Calculated properties

Formula, Symmetry, Theory, Remark, net magnetization [μB/atom]
Ni5Si3, P63/mcm, r²SCAN, -, 0.0
K3NaTa4O12, Im-3m, r²SCAN, -, 0.0
Ti3Os3SiP2, P-62m, r2SCAN+rVV10, -, 0.0
Sb2O3, Iba2, DFT-LDA, -, 0.0
Ca2MgAl3Si3P, Pm, r²SCAN, -, 0.0
Sr7Pb2Be6Ti8O31, C2, r²SCAN, -, 0.0
BP, P63mc, HSE, -, 0.0
Cs4CaP, P4/nmm, r²SCAN, the magnetic order is undecided, 0.1